Within ωB97M-V//ωB97X-D3(BJ), gaseous MoH2Cl4 (name: tetrachlorodihydridomolybdenum) is found to have a contribution of chlorine 3p atomic orbitals to the molecular orbital that loses an electron on vertical ionization of 60 %, a contribution of molybdenum 4d atomic orbitals to the molecular orbital that loses an electron on vertical ionization of 20 %, a contribution of hydrogen 1s atomic orbitals to the molecular orbital that loses an electron on vertical ionization of 18 % and a root-mean-square orbital radius r_rms of the electron removed by vertical ionization of 2.2 Å.
Within ωB97M-V//ωB97X-D3(BJ), gaseous AlF2Cl (name: chlorodifluoroaluminium) is found to have a contribution of chlorine 3p atomic orbitals to the molecular orbital that loses an electron on vertical ionization of 91 %, a contribution of fluorine 2p atomic orbitals to the molecular orbital that loses an electron on vertical ionization of 6 % and a root-mean-square orbital radius r_rms of the electron removed by vertical ionization of 1.3 Å.